Calculated properties

With r²SCAN, with a core hole, we obtain for thallium monotelluride (I4/mcm) (element: Te) a mean Te 3d5/2 BE (with core hole) of 571.92 eV and a largest Te 3d5/2 core-level shift between any two sites of 1.05 eV.

With r²SCAN, with a core hole, we obtain for Rb2Na2Au2Te5 (rubidium sodium gold telluride) (Imm2) (element: Te) a mean Te 3d5/2 BE (with core hole) of 572.88 eV and a largest Te 3d5/2 core-level shift between any two sites of 1.17 eV.

Calculations on Pt2ScTe6 (platinum scandium telluride) (P-3m1) (element: Te) with r²SCAN, with a core hole yield a mean Te 3d5/2 BE (with core hole) of 572.44 eV and a largest Te 3d5/2 core-level shift between any two sites of 1.39 eV.

Calculations on Tl2In2Te3 (R-3m) (element: Te) with r²SCAN, with a core hole yield a mean Te 3d5/2 BE (with core hole) of 573.00 eV and a largest Te 3d5/2 core-level shift between any two sites of 1.43 eV.

With r²SCAN, with a core hole, we obtain for ScAl2Te4 (scandium aluminum telluride) (R-3m) (element: Te) a mean Te 3d5/2 BE (with core hole) of 573.65 eV and a largest Te 3d5/2 core-level shift between any two sites of 0.77 eV.